Computed values

LAK on r2SCAN geometries run on amorphous In-Zn oxide (In:Zn = 2:1), O atom (bonded to 3 In and 1 Zn; 3.58 Å from the defect) at an O vacancy holding one H (charge +1; as H on metal; the missing O was bonded to 3 In; nearest metals In at 1.8 Å, In at 2.1 Å, In at 3.5 Å, In at 3.6 Å and In at 3.6 Å) (remark: such values missed their lab check; a learned potential made the glass; includes a lasting rearrangement of the glass) finished: ¹⁷O quadrupole coupling constant (C_Q) = 4.52 MHz
HSE06 on r2SCAN geometries run on InGaZnO4 in the amorphous phase, O atom (bonded to 1 In and 2 Ga at 1.84 to 2.14 Å), defect-free, quenched sample 7 (remark: such values missed their lab check; a learned potential made the glass) finished: ¹⁷O quadrupole coupling constant (C_Q) = 4.01 MHz
r²SCAN run on amorphous In-Ga-Zn-O (In:Ga:Zn = 2:1:1), O atom (bonded to 1 In and 2 Ga; 3.41 Å from the defect) at an O vacancy (charge +2; the missing O was bonded to 1 In, 1 Ga and 2 Zn; nearest metals Zn at 1.9 Å, Ga at 2.0 Å, In at 2.0 Å, Zn at 2.7 Å and Zn at 3.7 Å) (remark: such values missed their lab check; a learned potential made the glass; includes a lasting rearrangement of the glass) finished: ¹⁷O quadrupole coupling constant (C_Q) = 5.88 MHz, η (EFG) = 0.11
r²SCAN run on amorphous In-Ga-Zn oxide (In:Ga:Zn = 4:1:1), O atom (neighbours Ga at 1.96 Å (which has 4 O), In at 2.11 Å (5 O), In at 2.16 Å (5 O), In at 2.65 Å (6 O); 1.96 Å from the defect) at an O vacancy (charge +2; the missing O was bonded to 3 In and 1 Ga; nearest metals In at 2.2 Å, In at 2.3 Å, In at 2.4 Å, Ga at 2.4 Å and In at 3.1 Å) (remark: such values missed their lab check; a learned potential made the glass) finished: ¹⁷O quadrupole coupling constant (C_Q) = 3.40 MHz, η (EFG) = 0.55
r²SCAN run on amorphous indium-gallium oxide (1:1 In:Ga), O atom (bonded to 2 In and 2 Ga at 1.85 to 2.36 Å), defect-free, quenched sample 1 (remark: such values missed their lab check; a learned potential made the glass) finished: ¹⁷O quadrupole coupling constant (C_Q) = 2.82 MHz, η (EFG) = 0.56
HSE06 on r2SCAN geometries run on amorphous gallium-zinc oxide (5:1 Ga:Zn), O atom (bonded to 2 Ga and 1 Zn at 1.86 to 1.99 Å), defect-free, quenched sample 2 (remark: such values missed their lab check; a learned potential made the glass) finished: ¹⁷O quadrupole coupling constant (C_Q) = 5.77 MHz
r²SCAN run on amorphous indium-zinc oxide (1:3 In:Zn), O atom (bonded to 4 Zn; 2.64 Å from the defect) at an O vacancy (charge +2; the missing O was bonded to 1 In and 3 Zn; nearest metals Zn at 1.7 Å, In at 2.0 Å, Zn at 2.6 Å, Zn at 3.1 Å and Zn at 3.2 Å) (remark: such values missed their lab check; a learned potential made the glass) finished: ¹⁷O quadrupole coupling constant (C_Q) = 1.43 MHz, η (EFG) = 0.34
HSE06 on r2SCAN geometries run on amorphous In-Ga-Zn-O (In:Ga:Zn = 5:1:6), O atom (bonded to 2 In and 2 Zn; 3.73 Å from the defect) at interstitial H (charge +1; as a hydroxyl; nearest metals Zn at 2.3 Å, In at 2.4 Å, In at 2.5 Å, Zn at 2.6 Å and In at 3.0 Å) (remark: such values missed their lab check; a learned potential made the glass) finished: ¹⁷O quadrupole coupling constant (C_Q) = 2.83 MHz
LAK on r2SCAN geometries run on amorphous indium-gallium oxide (2:1 In:Ga), O atom (bonded to 3 In and 1 Ga; 3.03 Å from the defect) at interstitial H (charge +1; as a hydroxyl; nearest metals Ga at 2.5 Å, Ga at 2.6 Å, Ga at 2.6 Å, In at 2.8 Å and In at 2.9 Å) (remark: such values missed their lab check; a learned potential made the glass) finished: ¹⁷O quadrupole coupling constant (C_Q) = -2.75 MHz
r²SCAN run on amorphous In-Ga-Zn-O (In:Ga:Zn = 3:1:2), O atom (bonded to 3 In; 3.12 Å from the defect) at an O vacancy holding one H (charge +1; as H on metal; the missing O was bonded to 3 In and 1 Zn; nearest metals Zn at 2.0 Å, In at 2.2 Å, In at 2.5 Å, In at 2.5 Å and In at 3.6 Å) (remark: such values missed their lab check; a learned potential made the glass) finished: ¹⁷O quadrupole coupling constant (C_Q) = 5.49 MHz, η (EFG) = 0.31
r²SCAN run on amorphous In-Ga-Zn-O (In:Ga:Zn = 1:1:4), O atom (bonded to 4 Zn; 3.62 Å from the defect) at an O vacancy holding two H (charge +2; as one H on metal and a hydroxyl; the missing O was bonded to 2 Ga and 1 Zn; nearest metals Ga at 1.8 Å, Zn at 1.9 Å, Ga at 2.0 Å, Ga at 3.2 Å and Ga at 3.4 Å) (remark: such values missed their lab check; a learned potential made the glass) finished: ¹⁷O quadrupole coupling constant (C_Q) = 2.77 MHz, η (EFG) = 0.87
LAK on r2SCAN geometries run on amorphous In-Ga-Zn oxide (In:Ga:Zn = 2:1:2), O atom (bonded to 3 In and 1 Zn; 2.69 Å from the defect) at an O vacancy (charge +2; the missing O was bonded to 3 In; nearest metals In at 2.2 Å, In at 2.9 Å, In at 3.0 Å, Zn at 3.1 Å and Ga at 3.6 Å) (remark: such values missed their lab check; a learned potential made the glass) finished: ¹⁷O quadrupole coupling constant (C_Q) = 2.73 MHz
r²SCAN run on amorphous In-Ga-Zn oxide (In:Ga:Zn = 3:1:1), O atom (bonded to 3 In and 1 Zn; 3.29 Å from the defect) at an O vacancy (charge 0; the missing O was bonded to 2 In and 2 Zn; nearest metals In at 1.8 Å, Zn at 2.0 Å, Zn at 2.1 Å, In at 2.4 Å and Zn at 3.2 Å) (remark: such values missed their lab check; a learned potential made the glass) finished: ¹⁷O quadrupole coupling constant (C_Q) = -2.23 MHz, η (EFG) = 0.89
HSE06 on r2SCAN geometries run on amorphous In-Ga-Zn-O (In:Ga:Zn = 1:1:2), O atom (bonded to 1 Ga and 2 Zn at 1.80 to 2.03 Å), defect-free, quenched sample 5 (remark: such values missed their lab check; a learned potential made the glass) finished: ¹⁷O quadrupole coupling constant (C_Q) = 4.85 MHz
LAK on r2SCAN geometries run on amorphous In-Ga-Zn oxide (In:Ga:Zn = 2:2:1), O atom (bonded to 2 Ga and 1 Zn at 1.84 to 2.02 Å), defect-free, quenched sample 5 (remark: such values missed their lab check; a learned potential made the glass) finished: ¹⁷O quadrupole coupling constant (C_Q) = 5.25 MHz
HSE06 on r2SCAN geometries run on amorphous In-Ga-Zn-O (In:Ga:Zn = 10:1:1), O atom (bonded to 2 In and 1 Ga; 3.86 Å from the defect) at interstitial H (charge -1; as H on metal; nearest metals In at 1.9 Å, In at 2.2 Å, In at 2.5 Å, In at 3.4 Å and In at 3.6 Å) (remark: such values missed their lab check; a learned potential made the glass; usually not the lowest form at this charge; includes a lasting rearrangement of the glass) finished: ¹⁷O quadrupole coupling constant (C_Q) = 5.89 MHz
LAK on r2SCAN geometries run on amorphous In-Zn oxide (In:Zn = 1:2), O atom (neighbours Zn at 2.01 Å (which has 4 O), Zn at 2.03 Å (5 O), In at 2.05 Å (4 O), In at 2.25 Å (4 O); 2.44 Å from the defect) at an O vacancy (charge 0; the missing O was bonded to 4 In; nearest metals In at 1.7 Å, In at 1.8 Å, In at 2.5 Å, Zn at 2.9 Å and In at 2.9 Å) (remark: such values missed their lab check; a learned potential made the glass; includes a lasting rearrangement of the glass) finished: ¹⁷O quadrupole coupling constant (C_Q) = 3.41 MHz, η (EFG) = 0.28
LAK on r2SCAN geometries run on amorphous In-Ga-Zn oxide (In:Ga:Zn = 4:2:3), O atom (neighbours Zn at 1.92 Å (which has 3 O), Ga at 2.10 Å (5 O), In at 2.10 Å (5 O), In at 2.58 Å (6 O); 3.3 Å from the defect) at an O vacancy (charge 0; the missing O was bonded to 1 In, 1 Ga and 1 Zn; nearest metals Ga at 1.5 Å, In at 1.7 Å, Zn at 2.3 Å, In at 3.2 Å and Zn at 3.4 Å) (remark: such values missed their lab check; a learned potential made the glass) finished: ¹⁷O quadrupole coupling constant (C_Q) = 1.54 MHz, η (EFG) = 0.30
HSE06 on r2SCAN geometries run on amorphous indium-zinc oxide (1:1 In:Zn), O atom (bonded to 4 In at 2.11 to 2.27 Å), defect-free, quenched sample 4 (remark: such values missed their lab check; a learned potential made the glass) finished: ¹⁷O quadrupole coupling constant (C_Q) = 1.27 MHz
HSE06 on r2SCAN geometries run on amorphous indium-gallium oxide (1:5 In:Ga), O atom (bonded to 1 In and 2 Ga at 1.80 to 2.22 Å), defect-free, quenched sample 1 (remark: such values missed their lab check; a learned potential made the glass) finished: ¹⁷O quadrupole coupling constant (C_Q) = 5.81 MHz
r2SCAN with semicore states run on amorphous In-Ga-Zn-O (In:Ga:Zn = 1:2:1), O atom (bonded to 2 In and 2 Zn at 1.94 to 2.15 Å), defect-free, quenched sample 1 (remark: such values missed their lab check; a learned potential made the glass; the sign means little, as η is near 1) finished: ¹⁷O quadrupole coupling constant (C_Q) = 1.38 MHz
HSE06 on r2SCAN geometries run on amorphous In-Zn oxide (In:Zn = 1:5), O atom (bonded to 1 In and 2 Zn; 1.63 Å from the defect) at interstitial H (charge -1; as a hydroxyl; nearest metals Zn at 2.4 Å, Zn at 2.5 Å, In at 2.6 Å, Zn at 2.7 Å and In at 2.9 Å) (remark: such values missed their lab check; a learned potential made the glass; it may ionize in a larger cell; metals trap two of the electrons, and in HSE06 such forms are almost never as stable as charge +1) finished: ¹⁷O quadrupole coupling constant (C_Q) = 4.12 MHz
r²SCAN run on amorphous Ga-Zn oxide (Ga:Zn = 2:1), O atom (of a hydroxyl; neighbours Ga at 2.00 Å (which has 3 O), Ga at 2.03 Å (5 O); H at 0.967 Å; 0.97 Å from the defect) at interstitial H (charge -1; as a hydroxyl; nearest metals Ga at 2.5 Å, Ga at 2.5 Å, Zn at 2.6 Å, Zn at 2.7 Å and Ga at 3.1 Å) (remark: such values missed their lab check; a learned potential made the glass; metals trap two of the electrons, and in HSE06 such forms are almost never as stable as charge +1; includes a lasting rearrangement of the glass; the sign means little, as η is near 1) finished: ¹⁷O quadrupole coupling constant (C_Q) = -6.35 MHz, η (EFG) = 0.94
HSE06 on r2SCAN geometries run on amorphous In-Ga-Zn-O (In:Ga:Zn = 1:3:2), O atom (bonded to 2 Ga and 1 Zn; 3.16 Å from the defect) at an O vacancy (charge +2; the missing O was bonded to 3 Ga; nearest metals Ga at 2.3 Å, Ga at 2.6 Å, Ga at 2.8 Å, Ga at 2.8 Å and Zn at 2.9 Å) (remark: such values missed their lab check; a learned potential made the glass) finished: ¹⁷O quadrupole coupling constant (C_Q) = 6.09 MHz
r²SCAN run on amorphous Ga-Zn oxide (Ga:Zn = 1:5), O atom (bonded to 1 Ga and 2 Zn; 3.40 Å from the defect) at interstitial H (charge +1; as a hydroxyl; nearest metals Zn at 2.4 Å, Zn at 2.6 Å, Zn at 2.6 Å, Zn at 2.6 Å and Zn at 2.7 Å) (remark: such values missed their lab check; a learned potential made the glass) finished: ¹⁷O quadrupole coupling constant (C_Q) = -4.76 MHz, η (EFG) = 0.88